Simulation summary

formula & space group & functional & result \\
\hline
MnPt4 & I4/m & r²SCAN & magnetic moment per atom 1.09 Bohr magnetons per atom \\
HfCoNiSi2 & I-4m2 & HSE06 & magnetic moment per atom 0.33 Bohr magnetons per atom \\
AgAuPbO2 & C2/c & PBEsol & enthalpy of formation -0.50 eV/atom \\
Cs3RbNa4Se2Te2 & I4mm & PET-MAD-S 1.6 (machine-learned potential) & enthalpy of formation -1.28 eV/atom \\